At the DFT-r2SCAN level, Fe substituting for V in TaV4Mo [F-43m] (1 in 16) (remark: doubtful: the average over energy may be far from the value at the Fermi level itself, and can even change the other way) shows a density of states within about 0.4 eV of the Fermi energy of 0.571 states/eV per atom. According to GFN1-xTB (tight binding), hexagonal MoS₄Ti [P6̄m2] (remark: doubtful: it relaxed to a cell whose proportions differ from the given one's by over 8%) has a density of states within about 0.4 eV of the Fermi energy of 0.406 states/eV per atom. According to DFT-PBE, L12 ScPt3 [Pm-3m] (remark: doubtful) has a density of states within about 0.4 eV of the Fermi energy of 0.632 states/eV per atom. At the DFT-PBEsol level, tetragonal CGeSn₂ [P4̄m2] shows a density of states within about 0.4 eV of the Fermi energy of 0.223 states/eV per atom. According to MS2, a neutral Nb antisite on the Ti site (Nb_{Ti}) in trigonal C₃NbTaTi [P3m1] (24-atom cell) has a density of states within about 0.4 eV of the Fermi energy of 0.330 states/eV per atom. According to DFT-PBE, a N-on-O substitution (N_{O}) in CoO₂Pd delafossite (12.5% N) has a density of states within about 0.4 eV of the Fermi energy of 0.495 states/eV per atom. According to DFT-PBEsol, As substituting for In (site 2 of 2) in AuSn2In2 [C222] (25% As) has a density of states within about 0.4 eV of the Fermi energy of 0.408 states/eV per atom. According to DFT-r2SCAN, monoclinic N₆NbTa₅ [Cm] (remark: doubtful) has a density of states within about 0.4 eV of the Fermi energy of 0.102 states/eV per atom. According to PBE+D3(BJ), a Zr-on-Ti substitution (Zr_{Ti}) in β-Cl₃Ti (25% Zr) (remark: doubtful) has a density of states within about 0.4 eV of the Fermi energy of 0.450 states/eV per atom. According to DFT-PBE, monoclinic AsBa₃P₃Pd₆Sb₂ [Cm] has a density of states within about 0.4 eV of the Fermi energy of 0.420 states/eV per atom. At the DFT-PBE level, a Ni-on-Pt substitution (Ni_{Pt}) (next to 8 Fe, 2 Pd and 2 Pt) in orthorhombic Fe₄PdPt₃ [Cmmm] (16.7% Ni) shows a density of states within about 0.4 eV of the Fermi energy of 0.765 states/eV per atom, a DOS spin polarization near EF of -47.71 %, a total magnetization of the cell of 26.34 μB and a maximum local spin moment of 2.905 μB. According to DFT-PBEsol, LiInOTe [Pmm2] has a density of states within about 0.4 eV of the Fermi energy of 0.196 states/eV per atom. According to DFT-r2SCAN, the neutral Pt vacancy (V_{Pt}) in monoclinic MnNi₉Pt₂ [P2/m] (24-atom cell) has a density of states within about 0.4 eV of the Fermi energy of 0.932 states/eV per atom, a DOS spin polarization near EF of -62.56 %, a total magnetization of the cell of 21.78 μB and a maximum local spin moment of 3.564 μB. According to DFT-PBEsol, a Bi-on-Sn substitution (Bi_{Sn}) in rhombohedral MnO₃Sn [R3c] (1 in 8) (remark: doubtful) has a density of states within about 0.4 eV of the Fermi energy of 0.190 states/eV per atom and a DOS spin polarization near EF of -31.31 %. According to LAK, SiSn [Cm] has a density of states within about 0.4 eV of the Fermi energy of 0.104 states/eV per atom. According to PBE+D3(BJ), the neutral Te vacancy (V_{Te}) in trigonal MoS₃TaTe [P3m1] (24-atom cell) (remark: doubtful) has a density of states within about 0.4 eV of the Fermi energy of 0.479 states/eV per atom.